Calculated properties

HSE06 ΔSCF on r2SCAN+rVV10 geometries run on amorphous Al₂O₃ with 7.2 OH groups/nm², C atom (bonded to H and 2 C) of intact adsorbed acetylacetone (enol), adsorbate coverage of 0.90 per nm² (remark: one small patch, and a learned potential made the glass; the surface is metastable, as it has a lower form) finished: C 1s core-level binding energy (CLBE, from the surface's pre-adsorption vacuum level, aligned to one measured peak) = 290.49 eV